Crystal  Space group  Method  Energy of mixing from Ga2Al3PAs4 and Ga2Al3PSb4 in the Imm2 structure [meV/atom]
monoclinic Al3AsGa2PSb3  C2  HSE06 hybrid DFT  11.26